a film of ScGe(010) on Al(110) was studied in r2SCAN+rVV10, where its ideal work of separation equals 2.02 J m-2, its shortest film–substrate distance equals 2.55 angstrom and its contact potential difference Φ(ScGe) − Φ(Al) equals -1.38 eV.

Within r2SCAN+rVV10, the Na(110)/TiSi2(001) (C54 type) interface is found to have an ideal work of separation of 0.93 J m-2, a min(W_sep, 2γ_metal) of 0.53 J m-2, a Young's contact angle of 0 ° and an interfacial separation of 2.69 angstrom.

a film of Cu3Sn(100) on ScAlN2(010) [wurtzite (10-10)] was studied in r2SCAN+rVV10 (remark: this method failed a lab check: work of separation), where its ideal work of separation equals 1.79 J m-2.

a film of PtIn2(110) on cubic LaAlO3(110) was studied in r2SCAN+rVV10 (remark: this method failed a lab check: work of separation), where its ideal work of separation equals 0.92 J m-2.

Within r2SCAN+rVV10, the SbI3 bilayer is found to have a W_sep of 0.195 J m-2, a tangential interface stiffness (K_t) of 9.6 GPa/nm and a van der Waals gap (nucleus to nucleus) of 3.373 angstrom.

the Cu3Au(111)/anti-anatase-type Mo2N(001) interface was studied in r2SCAN+rVV10, where its ideal work of separation equals 2.93 J m-2, its min(W_sep, 2γ_metal) equals 2.93 J m-2 and its interfacial separation equals 2.32 angstrom.

Pm-3m HoMg(110) on Fd-3m NdPt2(110) was studied in r2SCAN+rVV10, where its ideal work of separation equals 3.28 J m-2, its shortest film–substrate distance equals 2.58 angstrom and its contact potential difference Φ(HoMg) − Φ(NdPt2) equals 0.03 eV.

a film of Ni2Ge(001) on ZnWO4(110) was studied in r2SCAN+rVV10 (remark: this method failed a lab check: work of separation), where its ideal work of separation equals 1.41 J m-2.

a film of AgTcO4(001) on cubic BN(100) was studied in r2SCAN+rVV10, where its ideal work of separation equals 4.04 J m-2, its shortest film–substrate distance equals 1.45 angstrom and its potential step due to the interface dipole equals -2.82 eV.

Within r2SCAN+rVV10, a film of InTaO4(010) on GeS(001) is found to have an ideal work of separation of 0.45 J m-2, a shortest film–substrate distance of 2.05 angstrom and a potential step due to the interface dipole of 0.04 eV.

a film of Ni(111) on fcc Co(111) was studied in r2SCAN+rVV10, where its ideal work of separation equals 5.12 J m-2, its shortest film–substrate distance equals 2.45 angstrom and its contact potential difference Φ(Ni) − Φ(Co) equals -0.27 eV.

Within r2SCAN+rVV10, a film of InN(10-10) on Ag2SeO4(001) is found to have an ideal work of separation of 1.27 J m-2, a shortest film–substrate distance of 2.14 angstrom and a potential step due to the interface dipole of -1.48 eV.

Within r2SCAN+rVV10, a film of Ti9Se2(010) on Ta5Si3(110) is found to have an ideal work of separation of 3.24 J m-2, a shortest film–substrate distance of 2.55 angstrom and a contact potential difference Φ(Ti9Se2) − Φ(Ta5Si3) of -0.22 eV.

Within r2SCAN+rVV10, a film of SiTe2(10-10) on ZnSiAs2(110) (remark: this method failed a lab check: work of separation) is found to have an ideal work of separation of 0.53 J m-2.

Within r2SCAN+rVV10, the Ag(001)/ruthenium diboride-type RuB2(110) interface is found to have an ideal work of separation of 2.56 J m-2, a min(W_sep, 2γ_metal) of 2.56 J m-2, a Young's contact angle of 13 ° and an interfacial separation of 2.01 angstrom.

Pm-3m CsPbF3(110) on F-43m InSb(110) was studied in r2SCAN+rVV10, where its ideal work of separation equals 0.61 J m-2, its shortest film–substrate distance equals 2.20 angstrom and its potential step due to the interface dipole equals -1.45 eV.

Within r2SCAN+rVV10, CoAl(110) on C(0001) (graphite structure) (remark: this method failed its lab check) is found to have an ideal work of separation of 0.38 J m-2, a min(W_sep, 2γ_metal) of 0.38 J m-2 and a Young's contact angle of 149 °.

Within r2SCAN+rVV10, a film of SrMg(110) on tetragonal PbTiO3(100) (remark: this method failed a lab check: work of separation) is found to have an ideal work of separation of 1.92 J m-2.

a film of MoC(10-11) on Ge2Sb2Te5(0001) was studied in r2SCAN+rVV10 (remark: this method failed a lab check: work of separation), where its ideal work of separation equals 1.27 J m-2.

Within r2SCAN+rVV10, a film of TaBO4(100) on ZnGeAs2(101) is found to have an ideal work of separation of 0.75 J m-2, a shortest film–substrate distance of 2.02 angstrom and a potential step due to the interface dipole of -0.43 eV.

Within r2SCAN+rVV10, P63/mmc LiO(10-10) on Fm-3m Mg2Si(111) is found to have an ideal work of separation of 1.40 J m-2, a shortest film–substrate distance of 1.90 angstrom and a potential step due to the interface dipole of -0.21 eV.

a film of ZrSiO4(110) on YNbO4(010) was studied in r2SCAN+rVV10, where its ideal work of separation equals 1.01 J m-2, its shortest film–substrate distance equals 2.08 angstrom and its potential step due to the interface dipole equals 0.60 eV.

Within r2SCAN+rVV10, Fd-3m Si(100) on F-43m GaSb(100) is found to have an ideal work of separation of 1.61 J m-2, a shortest film–substrate distance of 2.38 angstrom and a potential step due to the interface dipole of 0.53 eV.

Within r2SCAN+rVV10, a film of VN(100) on Nb3B2(100) is found to have an ideal work of separation of 2.90 J m-2, a shortest film–substrate distance of 2.09 angstrom and a contact potential difference Φ(VN) − Φ(Nb3B2) of -0.20 eV.